Computed values

formula  symmetry  expt.  method  result
Li2CuFeF6  P1  -  r²SCAN+U  mass per unit volume 3.90 g cm⁻³
Be1 Ge1 O4 Pb1  I-4  -  PBEsol  mass per unit volume 6.22 g cm⁻³
strontium thiocyanate (Sr(SCN)2)  C2/m  -  r²SCAN+rVV10  mass per unit volume 2.49 g cm⁻³; E_hull (compound itself excluded from the hull) 189 meV atom⁻¹; cohesion energy 5.27 eV per atom
Cu3 I1 Te1  Pmm2  -  r²SCAN+rVV10  mass per unit volume 6.56 g cm⁻³; E_hull (compound itself excluded from the hull) 191 meV atom⁻¹; cohesion energy 3.20 eV per atom
Cl5 Rb1  Fmm2  -  r²SCAN+rVV10  mass per unit volume 2.34 g cm⁻³; E_hull (compound itself excluded from the hull) 41 meV atom⁻¹; cohesion energy 2.13 eV per atom
palladium diarsenide (PdAs2)  C2/c  PdAs2 (pyrite, Pa-3): density 7.94 g/cm³ (298 K)  r2SCAN  mass per unit volume 7.12 g cm⁻³; E_hull (compound itself excluded from the hull) 14 meV atom⁻¹; cohesion energy 3.61 eV per atom
chromous chloride (CrCl2)  P4_2/mnm  CrCl2 (Pnnm): cohesive energy 3.58 eV per atom (heats of formation); CrCl2 (orthorhombic, Pnnm): density 2.878 g/cm³  r²SCAN+rVV10  mass per unit volume 2.99 g cm⁻³; E_hull (compound itself excluded from the hull) 7 meV atom⁻¹; cohesion energy 3.56 eV per atom
Mg2TcRuB2  F222  -  r2SCAN  mass per unit volume 5.62 g cm⁻³; E_hull (compound itself excluded from the hull) 143 meV atom⁻¹; cohesion energy 4.90 eV per atom; density of states at the Fermi energy 0.32 per eV per atom
PdSeS  P21/c  -  r²SCAN+rVV10  mass per unit volume 5.84 g cm⁻³; E_hull (compound itself excluded from the hull) 22 meV atom⁻¹; cohesion energy 3.72 eV per atom
Li1 Mg1 Os2 Si2  P4mm  -  r2SCAN  mass per unit volume 7.85 g cm⁻³; E_hull (compound itself excluded from the hull) 108 meV atom⁻¹; cohesion energy 5.06 eV per atom; density of states at the Fermi energy 0.47 per eV per atom
Li3Ag2H3  I4/mmm  -  vdW-DF3-opt2  mass per unit volume 4.76 g cm⁻³; density of states at the Fermi energy 0.086 per eV per atom
La2TlH2  I4/mmm  -  r2SCAN  mass per unit volume 7.48 g cm⁻³; E_hull (compound itself excluded from the hull) -33 meV atom⁻¹; cohesion energy 3.61 eV per atom; density of states at the Fermi energy 0.33 per eV per atom
tungsten dioxydifluoride (WO2F2)  Fmm2  -  r²SCAN+rVV10  mass per unit volume 6.79 g cm⁻³; cohesion energy 5.82 eV per atom
Hf1 Te1  P-6m2  -  PBEsol  mass per unit volume 11.21 g cm⁻³; density of states at the Fermi energy 0.08 per eV per atom
elpasolite cesium lithium lanthanum bromide  -  Cs2LiLaBr6 (elpasolite, Fm-3m): density 4.2 g/cm³ (single crystal, Ce-doped)  r2SCAN  mass per unit volume 4.08 g cm⁻³; E_hull (compound itself excluded from the hull) 12 meV atom⁻¹; cohesion energy 3.60 eV per atom
CoSb2O6  P-31m  -  r²SCAN+U  mass per unit volume 6.32 g cm⁻³; E_hull (compound itself excluded from the hull) 82 meV atom⁻¹
Br1 Cl4 Cs1  P2_1/c  -  r²SCAN+rVV10  mass per unit volume 3.12 g cm⁻³; cohesion energy 2.16 eV per atom
Al1 Au1 Ti1  P6_3/mmc  -  r2SCAN  mass per unit volume 9.20 g cm⁻³; E_hull (compound itself excluded from the hull) -39 meV atom⁻¹; cohesion energy 4.44 eV per atom; density of states at the Fermi energy 0.55 per eV per atom
chalcopyrite lithium aluminum ditelluride  -  -  r²SCAN+rVV10  mass per unit volume 4.03 g cm⁻³; E_hull (compound itself excluded from the hull) -56 meV atom⁻¹; cohesion energy 3.41 eV per atom
barium hexathiodiphosphate(IV) (Ba2P2S6)  P2_1/c  -  r²SCAN+rVV10  mass per unit volume 3.44 g cm⁻³; E_hull (compound itself excluded from the hull) -64 meV atom⁻¹; cohesion energy 4.40 eV per atom
Ca1 Cd1 P2 Zn1  P2_1/m  -  r2SCAN  mass per unit volume 4.49 g cm⁻³; E_hull (compound itself excluded from the hull) 17 meV atom⁻¹; cohesion energy 3.05 eV per atom
Ba1 F6 Mg2  P4/mmm  -  r2SCAN  mass per unit volume 3.84 g cm⁻³; E_hull (compound itself excluded from the hull) 44 meV atom⁻¹; cohesion energy 5.11 eV per atom
I2 La2 O4 Si1  P2_1/c  -  r²SCAN+D4  mass per unit volume 5.08 g cm⁻³; E_hull (compound itself excluded from the hull) 7 meV atom⁻¹
Ti3Si  Pm-3n  -  LDA  mass per unit volume 4.89 g cm⁻³; density of states at the Fermi energy 1.42 per eV per atom